{"formula": "baddeleyite-type hafnium oxide", "case": "Ca-Cu pair (Ca_Hf–Cu_i)", "xc": "HSE06", "remark": "the host may rearrange around Ca_Hf(0)", "binding energy (positive if they attract) (Fermi level at the host's own trapped hole's level) [eV]": -0.12, "binding energy (positive if they attract) (between neutral defects) [eV]": 6.36}